DFT results

With DFT-r2SCAN, we obtain for ScCoC<sub>2</sub> (No. 129) a rigidity modulus of 115 GPa and a Young modulus of 293 GPa.
With DFT-r2SCAN, we obtain for Ta<sub>36</sub>AuSi<sub>17</sub>C<sub>18</sub> (No. 187) a rigidity modulus of 117 GPa and a Young modulus of 300 GPa.